* SiH2(NHtBu)2 adsorbed on bare TiN(100), coverage 0.56 per nm², intact: r2SCAN+rVV10 (remark: this method missed its lab check) adsorption energy, defined as E(adsorbate/surface) − E(surface) − E(free adsorbate) -2.48 eV
* the gas-phase dissociation IrCl3Br⁺ → IrCl3 + Br⁺: ωB97M-V//ωB97X-D3(BJ) (remark: not checked against measurements; includes a large, rough spin-orbit shift) dissociation energy D_0 3.99 eV
* aqueous [Ni(SO3)(H2O)5], octahedral, triplet, ligand bound by 1 O; ligand, in any protonation state: sulfite: ωB97M-V/SMD//B3LYP-D4 with no outer waters intrinsic atomic orbital (IAO) charge of the Ni atom 1.37 e, SO₃ ligand charge (IAO) -1.56 e, average H2O ligand charge (IAO) 0.04 e, most positive IAO partial charge among the hydrogen atoms 0.432 e, spin population at the Ni center 1.77
* gas-phase dissociative electron attachment e⁻ + AlH2(iPr) → AlH2⁻ + iPr: PBE0-D3(BJ)//ωB97X-D3(BJ) (remark: not checked against measurements) minimum energy thermochemically required for the reaction at 0 K 1.83 eV
* cyclo-C(CCH₂)CCHCHCH_ads at the Ni/Si-terminated NiSi(111) surface: rev-vdW-DF2 (remark: this method missed its lab check) formation energy referenced to gas-phase CH₄ and H₂ 7.45 eV
* CH₂C(C)C(C)CO adsorbate on Ru(0001): RPBE//rev-vdW-DF2 (remark: the same calculation in rev-vdW-DF2 missed its lab check) formation energy relative to CH₄(g), H₂O(g) and H₂(g) 9.19 eV
* gaseous Fe(CO)3, name: tricarbonyliron: ωB97M-V without VV10//ωB97X-D3(BJ) (remark: not checked against measurements) mean static electronic polarizability ⟨α⟩ 12.6 Å3
* adsorbate-free α-Al₂O₃(0001), ordered monolayer of the carboxylic acid C12H24O2 (R-COOH → RCOO* + H*, R = undecyl, H* on a surface anion): rev-vdW-DF2 (remark: not checked against measurements; a small difference, which magnifies errors) grafting energy per additional molecule between grafting densities of 2.56 and 3.41 nm⁻² (negative = favourable) -3.8 eV, grafting energy per additional molecule between grafting densities of 3.41 and 5.11 nm⁻² (negative = favourable) -2.7 eV